Computed values

Pd9 Y1 Zr2 (P4/mmm), neutral v_Pd (site 2 of 4), cell size N_atoms = 24; r²SCAN; DOS within ~0.4 eV of EF 0.138 states/eV per atom
C1 Ge4 Sn1 (100) surface (I-4m2), H-capped slab of thickness 7.6 Å; HSE06 (remark: doubtful); computed min. direct gap 0.204 eV
Ni2 Pd1 Ti2 (P4/mbm); PBEsol; DOS within ~0.2 eV of EF 0.599 states/eV per atom
ZrV4Mo (F-43m), Cr substituting for V, 1 in 16; r²SCAN; ΔE_sub 0.02 eV
B6 Co21 Mn2 (Fm-3m); r²SCAN+rVV10; DOS within ~0.4 eV of EF 0.929 states/eV per atom; electron spin polarization in an energy window around EF -53.58 %; largest atomic spin magnetic moment 3.542 μB
LaAsP (P21/c); r²SCAN; shortest interatomic distance 2.341 angstrom
ScBr2I (C2/m), Y substituting for Sc, 1 in 8; MACE-MPA-0+D3(BJ) (machine-learned potential); ΔE_sub -0.62 eV
Al1 Ga1 In1 Sb3 (Pm), Pb_Al (site 2 of 2), 1 out of 4; PET-MAD-S 1.6 (machine-learned potential); ΔE_sub 0.87 eV
Pb7S3Se3Te (P1), neutral Te interstitial, 28-atom cell, from the pure elements; r²SCAN+rVV10 (remark: doubtful: it includes the strain energy of another functional's geometry); formation energy E_f 2.09 eV
LaFe2Si (R-3m), (11-20) surface, 8.1 Å film; PET-OMat-S (machine-learned potential); surface energy γ 1.48 J m-2
cubic CaGeO3 perovskite (Pm-3m); rigid-ion Morse (force field); polycrystalline P-wave velocity 8.668 km/s; S-wave velocity of the polycrystalline material 4.955 km/s; Debye temperature from elastic constants 748.1 K [experiment: CaGeO3 (perovskite, Pnma): longitudinal speed of sound 8.15 km/s, transverse speed of sound 4.59 km/s (isotropic aggregate)]
Au8 Ga2 Mg1 (P-1), neutral Ga_i, cell size N_atoms = 33; PBEsol; DOS within ~0.4 eV of EF 0.277 states/eV per atom
Ag5 Al3 (R3m), Li_Ag (site 4 of 5), 1 out of 20; r²SCAN; ΔE_sub -0.41 eV
Hf1 Mo1 N6 Zr4 (Pm); PBEsol; Debye temperature from elastic constants 618.1 K
rhombohedral BTO, Gd_Ti, 1 out of 7; PBEsol; total magnetic moment per cell 6 μB; largest atomic spin magnetic moment 6.722 μB
gamma′-TaCo3, Ga_Co, 1 out of 24; BLYP; DOS within ~0.4 eV of EF 0.956 states/eV per atom
Br1 Na1 O2 (P2_1/c), neutral O_i, cell size N_atoms = 32; r²SCAN; computed largest eigenvalue gap in the neighborhood of the Fermi level 2.470 eV; computed occupied-unoccupied gap 2.470 eV
Al5 As2 N3 (C2); WC (remark: doubtful: it includes the strain energy of another functional's geometry); enthalpy of formation -0.82 eV atom⁻¹
Ba2 Ga1 Nb1 O6 (P4/mmm), neutral v_O (next to 2 Ga), vs. pure elements, 30 atoms/cell; r²SCAN+D3(BJ)-ATM (remark: doubtful: it includes the strain energy of another functional's geometry); formation energy E_f 4.79 eV
C3 Mo4 Si1 (Pmm2), In_Si, 1 out of 4; PBEsol; DOS within ~0.4 eV of EF 0.410 states/eV per atom
Mg4VO5 (I4/m), (001) surface, 8.5 Å film; optB88-vdW (remark: not the ground state); total magnetic moment per atom 0.30 μ_B/atom
Be1 Cd1 Te3 Zn1 (P3m1); HSE12; computed bandgap 2.40 eV
Ga1 Rh1 U1 (P-62m), neutral U_i, vs. pure elements, 27 atoms/cell; SevenNet-0 (machine-learned potential); formation energy E_f 1.15 eV
Ga2 N1 Ta4 (Pbam); PET-MAD-S 1.6 (machine-learned potential); bulk modulus B0 184 GPa
C1 O2 Ti6 (P-31m), N_O, 1 out of 6; r²SCAN; DOS within ~0.4 eV of EF 0.768 states/eV per atom
C1 Ge1 Si3 (R-3m), neutral Ge_Si (site 1 of 3), cell size N_atoms = 40; PBEsol; DOS within ~0.4 eV of EF 0.093 states/eV per atom
Ag3 As8 Au1 In4 (P-1); PET-MAD-S 1.6 (machine-learned potential) (remark: doubtful: it relaxed to a cell whose proportions differ from the given one's by over 8%); enthalpy of formation -0.03 eV atom⁻¹
Al1 Hg2 K1 S4 (010) surface (I222), 11.2 Å thick layer; LDA; CBM depth below vacuum 4.49 eV
Heusler MnCo2Si; PBEsol+DMFT; long-time d-shell moment in the paramagnet (maximum over sites) 3.275 μB; largest instantaneous d-electron local moment 3.479 μB
Rh4Pt5 (I4/mmm); r²SCAN; C33 386.9 GPa; C44 124.7 GPa; Poisson's ratio from the Hill-averaged bulk and shear moduli 0.330; polycrystalline P-wave velocity 4.882 km/s; S-wave velocity of the polycrystalline material 2.459 km/s; Debye temperature from elastic constants 336.0 K
C3 Nb1 W2 (P-6m2), N_C (next to 6 W), 1 out of 12; HSE06; ΔE_sub -1.47 eV
ScRuGa5 (P4/mmm), Ta substituting for Sc, 1 in 4; r²SCAN; DOS within ~0.4 eV of EF 0.345 states/eV per atom